First-principles data

BaF2(111), reaction Ba* + F* + Ga(NMe2)3(g) → Ba(NMe2)* + GaF(NMe2)2(g) at a top Ba atom (originally bonded to 7 F), 1.48 nm² cell; ωB97M-V//r²SCAN+rVV10 (remark: not checked against measurements); reaction energy of the ligand uptake step 1.52 eV
interstitial Ni in low-density vitreous SiO2, net charge 0, mean of per-cell minimum-energy sites; DD-PBE0 on r²SCAN geometries (remark: not checked against measurements; the glass is a bond-switching model); incorporation energy relative to an isolated Ni atom 0.57 eV
bare, unpassivated (001) surface of the C54 polymorph of TiSi2, surface Ti atom (bonded to 8 Si, and to N and Zr of the adsorbate; 0.2 Å above the adsorbate-free surface's top heavy atom) beside reacted ZrCp(NMe2)3 (split into C9H17N2Zr (on Si and Ti) and C2H6N (on Ti)), coverage 0.64 × 10¹⁴ cm⁻²; RPBE ΔSCF on r²SCAN+rVV10 geometries (remark: its lab check passed, but had no case like this; the thin slab distorts; the surface is metastable, as it has a lower form; other products may be lower); E_B(Ti 2p3/2) − E_B(substrate Ti 2p3/2) 0.85 eV
tetragonal SrTiO3 [I4/mcm], nickel dopant on a titanium site, M_tot = 1 μ_B at q = -1, M_tot = 2 μ_B at q = -2; HSE (remark: one charge is never the lowest (negative U); depends on the cell's size; may include a distortion of the host itself); double acceptor level (-/2-) above E_v 0.88 eV; double acceptor level (-/2-) below E_c 2.48 eV
α-cristobalite SiO2(101) with 4.9 single silanols per nm², band of the rock of CH3 bonded to O (6 modes per cell) at the reacting site after the step O-H* + Si(nPr)(OMe)3 → O-Si(OMe)3* + C3H8, 1.6 nm² cell; rev-vdW-DF2 (remark: such values missed their lab check in r2SCAN+rVV10; the product may have lower forms); harmonic vibrational frequency (intensity-weighted average) 1166 cm-1
monoclinic ZrO2, nitrogen dopant on an oxygen site adjacent to a nitrogen dopant on an oxygen site, charge +3, spin 1/2, on the O site with 3 Zr at a mean 2.09 Å and the O site with 3 Zr at a mean 2.09 Å, about C1 symmetry, nucleus: O with 4 Zr at 2.15 to 2.27 Å, 2.99 Å from the atom with the most spin; DD-PBE0 on HSE06 geometries; Fermi contact hyperfine coupling a_iso of ¹⁷O -2.75 MHz; anisotropic part b of the ¹⁷O hyperfine interaction (A∥ = a_iso + 2b) -2.26 MHz; Voronoi atomic spin population ρ 0.014 electrons
substitutional Ga on an As site near the Al2O3/GaAs(001) interface with As-terminated GaAs, 6.5 Å into the GaAs from interface 2, the lower As-terminated (001) face of GaAs against Al2O3, at a site bonded to 4 Ga; TASK (remark: one site in one model; not converged with the cell's size; the same calculation in HSE06 missed its lab check); thermodynamic charge-state transition energy (0/-1) from the valence band top of GaAs 0.31 eV
bare TiN(100), band of the antisymmetric deformation of CH3 bonded to Si (6 modes per cell) at the reacting site after the step SiMe3Cl → SiMe3* + Cl*, in-plane cell area of 1.2 nm²; r²SCAN+rVV10 (remark: such values missed their lab check in r2SCAN+rVV10; the product may have lower forms); harmonic vibrational frequency of the band's lowest mode 1406 cm-1; highest harmonic normal-mode frequency within the band 1467 cm-1